Computed values

DFT-LDA gives SnPbTl₂F₆ (P4/mmm, No. 123) (remark: doubtful) an electron effective mass m* of 0.52 m_e.

GGA-PBEsol gives Zr₂SrBaO₆ (P4/mmm, No. 123) (+1.2% biaxial strain in the (001) plane) an electron effective mass m* of 0.49 m_e.